Simulation summary

C13H12O3 in P21 was studied in r2SCAN+rVV10, where its electron effective mass at 9° from [101] equals 5.6 m_0, its electron effective mass along b equals 7.7 m_0 and its electron effective mass at 3° from [10−1] equals 30 m_0.

InGeTaO6 in P-31c was studied in r²SCAN, where its effective mass of conduction electrons within the a–b plane equals 0.37 m_0 and its c-axis electron effective mass equals 0.60 m_0.

Within r2SCAN+U, VAgLi2Cl6 in R3 is found to have an effective mass of conduction electrons within the a–b plane of 7.6 m_0 and a c-axis electron effective mass of 8.5 m_0.

Within r2SCAN+rVV10, silver bismuth sulfide in R-3m is found to have an effective mass of conduction electrons within the a–b plane of 0.21 m_0 and a c-axis electron effective mass of 3.0 m_0.